According to HSE06 on r2SCAN geometries, an O atom (bonded to 3 Ga; 3.42 Å from the defect) at an O vacancy holding one H (charge -1; as H on metal; the missing O was bonded to 3 Ga and 1 Zn; nearest metals Ga at 1.6 Å, Ga at 1.7 Å, Ga at 2.3 Å, Zn at 2.6 Å and Ga at 3.4 Å) in amorphous gallium-zinc oxide (5:1 Ga:Zn) (remark: such values missed their lab check; a learned potential made the glass; metals trap two of the electrons) has a ¹⁷O quadrupolar coupling constant C_Q of 5.23 MHz.
According to HSE06 hybrid DFT, interstitial O near the interface of amorphous Al2O3 on β-Ga2O3(-201) (4.2 Å into the β-Ga2O3 from interface 1, bonded to 2 O at charge +2, bonded to 3 Ga at charge -2) (remark: one site in one model) has a total spin magnetization in charge state -1 of 1 Bohr magnetons, a shortest interatomic distance from the O atom to a bonded neighbour, Ga, charge state -1 of 1.983 Å, a q_IAO(O), charge state -1 of -0.54 e and a largest local magnetic moment by Hirshfeld analysis, on O, charge state -1 of 0.65 Bohr magnetons.